interface of Ga0.875Al0.125N with GaN, coherently strained to (0001)-oriented In0.1875Ga0.8125N by HSE06 + spin-orbit coupling -> conduction band offset of the second layer with respect to the first layer -0.132 eV, computed energy gap of the first layer 3.14 eV, computed energy gap of the second layer 2.93 eV
P63/mmc BN(0001) on Cmc21 Al4CO4(110) by r²SCAN+rVV10 with HSE06 band edges -> valence band offset of the film with respect to the substrate 0.602 eV, conduction band offset of the film with respect to the substrate 0.910 eV
Fm-3m Al(111) on P21 Te2O5(001) by r²SCAN+rVV10 -> shortest nearest-neighbour distance across the interface 1.80 Å, interface dipole -1.89 eV
I4/mmm WSi2(101) on I4/m Nb21S8(100) by r²SCAN+rVV10 -> W_sep 3.23 J/m², shortest nearest-neighbour distance across the interface 2.48 Å, contact potential 1.27 eV
RhSi/BP (001) interface by r2SCAN -> interface energy per unit area 1.33 J/m²
Cmc21 Bi2GeO5(110) on Pnma LaAsTe(100) by r²SCAN+rVV10 -> W_sep 1.22 J/m², shortest nearest-neighbour distance across the interface 2.37 Å, interface dipole 0.406 eV
LiF (100) [Fm-3m] with a CrSb (10-10) [P6_3/mmc] overlayer by r²SCAN+rVV10 with HSE06 band edges (remark: this method failed a lab check: a barrier's change between two metals on one substrate) -> Schottky barrier to the conduction band 7.05 eV, Schottky barrier to the valence band 4.80 eV
Pnma NiSi(001) on I-42d CuGaTe2(110) by r²SCAN+rVV10 -> shortest nearest-neighbour distance across the interface 2.34 Å, interface dipole 0.0784 eV
CaTe (100) [Fm-3m]/ZnAl2S4 (100) [Fd-3m] junction by r²SCAN+rVV10 -> W_sep 0.262 J/m², shortest nearest-neighbour distance across the interface 2.71 Å, interface dipole -0.759 eV
Ho5Ni2Sb (space group I4/mcm), partner: Ru(0001), face: (1 1 0) by r2SCAN -> W_adh with Ru(0001) (DFT, r²SCAN) 3.19 J/m²
Pm-3m SrTiO3(100) on Fdd2 Au2O3(010), fit 3 by r²SCAN+rVV10 -> W_sep 1.90 J/m², shortest nearest-neighbour distance across the interface 1.93 Å, interface dipole -0.839 eV
HfSSe/HfSe2 van der Waals heterostructure by r²SCAN+rVV10 with HSE06 band edges -> conduction band offset of the top layer with respect to the bottom layer -0.0419 eV
Fm-3m Pt(110) on R-3m CuAlO2(01-12) by r²SCAN+rVV10 with HSE06 band edges (remark: this method failed a lab check: a barrier's change between two metals on one substrate) -> Schottky barrier to the conduction band 1.91 eV, Schottky barrier to the valence band 1.59 eV
interface between a-Si0.7Er0.3O1.59N0.18 and GaN by r²SCAN with hybrid band edges (remark: a learned potential made the glass; this method failed a lab check: barrier for electrons; 4f levels left out) -> conduction band offset (CBO, the insulator minus the semiconductor) 3.02 eV
PtSi/GaSb (001) interface by r2SCAN -> interface energy per unit area 0.470 J/m²
Na (110) [Im-3m]/YbSi2 (11-21) [P6/mmm] junction, lattice match 2 by r²SCAN+rVV10 -> W_sep 1.27 J/m², shortest nearest-neighbour distance across the interface 2.93 Å
Ca4Sb2O (001) [I4/mmm]/CaCl2 (100) [Pnnm] junction, lattice match 2 by r²SCAN+rVV10 -> W_sep 0.486 J/m², shortest nearest-neighbour distance across the interface 2.63 Å, interface dipole -1.61 eV
Pmn21 Cu2MgSiSe4(110) on Pnma CaH2(100) by r²SCAN+rVV10 -> W_sep 0.554 J/m², shortest nearest-neighbour distance across the interface 1.58 Å, interface dipole 0.419 eV
LiI (110) [Fm-3m]/Mg2V2O7 (001) [P-1] junction by r²SCAN+rVV10 -> W_sep 0.467 J/m², shortest nearest-neighbour distance across the interface 1.92 Å, interface dipole 0.747 eV
Sn (110) [I4_1/amd]/Nb2Se (001) [C2/m] junction, lattice match 3 by r²SCAN+rVV10 -> W_sep 0.920 J/m², shortest nearest-neighbour distance across the interface 2.88 Å, contact potential 0.873 eV
YNi4P3 (space group P4/mmm) by r2SCAN -> total magnetic moment per atom 0.00 μ_B/atom
Au (111) [Fm-3m]/TlInSe2 (100) [I4/mcm] junction, lattice match 3 by r²SCAN+rVV10 -> shortest nearest-neighbour distance across the interface 2.57 Å, interface dipole 0.158 eV
ErAuSn (110) [F-43m]/CuGaS2 (101) [I-42d] by r²SCAN+rVV10 with HSE06 band edges (remark: 4f levels left out) -> valence band offset of the film with respect to the substrate 1.25 eV, conduction band offset of the film with respect to the substrate -0.908 eV
Sr2ZnN2 (001) [I4/mmm]/Sb2Se3 (100) [Pnma] junction by r²SCAN+rVV10 -> W_sep 0.540 J/m², shortest nearest-neighbour distance across the interface 3.21 Å, interface dipole -2.19 eV
Fd-3m ZnGa2O4(100) on Fd-3m MgRh2O4(100) by r²SCAN+rVV10 with HSE06 band edges -> valence band offset of the film with respect to the substrate -1.95 eV, conduction band offset of the film with respect to the substrate -0.651 eV
Tc (0001) [P6_3/mmc]/BiPO4 (10-10) [P3_121] junction, lattice match 3 by r²SCAN+rVV10 -> shortest nearest-neighbour distance across the interface 2.06 Å
Ga3Ba in contact with a-SiO2 by r²SCAN with HSE06 band edges (remark: a learned potential made the glass; doubtful) -> Schottky barrier to the valence band 6.43 eV
MoSi2 (001) [I4/mmm]/Ni3P (110) [I-4] junction by r²SCAN+rVV10 -> W_sep 3.10 J/m², shortest nearest-neighbour distance across the interface 2.18 Å, contact potential -0.260 eV
P42/mnm TaO2(100) on Pbam Ca2SnO4(010) by r²SCAN+rVV10 (remark: this method failed a lab check: work of separation) -> W_sep 1.75 J/m²
Co (0001)–ML WSe2 interface by r²SCAN+rVV10 with HSE06 band edges (remark: this method failed a lab check: a barrier's change between two contacts, against spectra) -> Schottky barrier to the conduction band 0.723 eV, Schottky barrier to the valence band 1.03 eV
RbIO3 (11-20) [R3m]/Sr2Ta2O7 (010) [Cmcm] junction, lattice match 2 by r²SCAN+rVV10 -> W_sep 0.565 J/m², shortest nearest-neighbour distance across the interface 2.47 Å, interface dipole -0.0273 eV
Fm-3m Au(111) on Pmn21 Cu2HgSiSe4(010) by r²SCAN+rVV10 -> shortest nearest-neighbour distance across the interface 2.59 Å, interface dipole 0.543 eV